Calculated properties

crystal & space group & theory & remark & highest Γ-point phonon frequency [cm-1] \\
\hline
tetragonal Cs₂SeI₄ & I4/mmm & optB88-vdW & without LO-TO splitting & 142 \\